Computed values

Crystal; Symmetry; System; Theory; Remark; on-site force constant of Si along the softest direction [eV/Å²]; on-site force constant of Si along the intermediate principal axis [eV/Å²]; Maximum principal value of the onsite force-constant tensor Φii of the silicon atom [eV/Å²]
rhombohedral ZnInGaO₄; R3m; silicon on the oxygen site, ordered model, O site with 1×Zn + 3×In coordination, q = +4 e, Si moves off the site into a vacancy-plus-interstitial-like geometry; DFT-r2SCAN; rough, as an atom is too loosely held to be harmonic; 32.1; 45.5; 47.9